Computed values

At the DFT (PBEsol) level, IrAsTe in Pca21 (-2.25% uniaxial strain along [010]) shows a harmonic average of the effective mass of holes over crystal directions of 0.328 m_0, a median optical excitation energy of 3.399 eV, a ΔE vs. the undeformed cell of 9.387 meV atom⁻¹ and a uniaxial stress (tension positive) of -6.868 GPa.
At the r²SCAN+rVV10 level, C₅FeO₅ in C2/c (remark: doubtful) shows a harmonic average of the effective mass of holes over crystal directions of 5.989 m_0.
According to HLE16, carbon disulfide in P4₂/mnm (P = 2 GPa) (remark: doubtful) has a harmonic average of the effective mass of holes over crystal directions of 1.075 m_0.
According to DFT (PBEsol), In₂BiScO₆ in P-6m2 (using the YBiIn₂O₆ cell parameters) has a harmonic average of the effective mass of holes over crystal directions of 1.650 m_0.
According to TPSS, WMoPb₂O₈ in I-4 has a harmonic average of the effective mass of holes over crystal directions of 1.451 m_0.
At the DFT (PBEsol) level, GaAuAg₂F₆ in C2/m (remark: doubtful) shows a harmonic average of the effective mass of holes over crystal directions of 2.031 m_0.
According to DFT (PBEsol), AuCuRb₂I₆ in I4/mmm has a harmonic average of the effective mass of holes over crystal directions of 0.238 m_0.
At the rVV10 level, Si₂HCl₅ in P2₁/c (P = 1 GPa) shows a harmonic average of the effective mass of holes over crystal directions of 2.339 m_0.
At the HSE06 hybrid DFT level, Mg₆Te₅Se in C2/m (remark: doubtful) shows a harmonic average of the effective mass of holes over crystal directions of 0.529 m_0.
At the DFT (PBEsol) level, Cd₆S₄SeTe in Cm (remark: doubtful: the gap is so narrow that the bands may be inverted) shows a harmonic average of the effective mass of holes over crystal directions of 0.199 m_0.
According to rVV10, C₉H₈BrNO₂ in P-1 (P = 4 GPa) has a harmonic average of the effective mass of holes over crystal directions of 0.888 m_0.
At the r2SCAN meta-GGA level, PbCaLi₂Cl₆ in R3 (uniaxial ε_[0001] = +3%, ε⊥ = 0) (remark: doubtful) shows a harmonic average of the effective mass of holes over crystal directions of 2.689 m_0.
At the DFT (PBEsol) level, LuCsCl₂Br₂ in R3m shows a harmonic average of the effective mass of holes over crystal directions of 1.538 m_0.
According to r2SCAN meta-GGA, WMoZr₆N₁₂ in Cm (under uniaxial strain of +0.5% in the [010] direction) (remark: doubtful) has a harmonic average of the effective mass of holes over crystal directions of 1.641 m_0.
At the mBJ level, skippenite (Bi₂Se₂Te) in R-3m shows a harmonic average of the effective mass of holes over crystal directions of 0.503 m_0 and a median optical excitation energy of 2.644 eV.
According to AM05, CdPbSe₂ in Pmc2₁ has a harmonic average of the effective mass of holes over crystal directions of 0.606 m_0.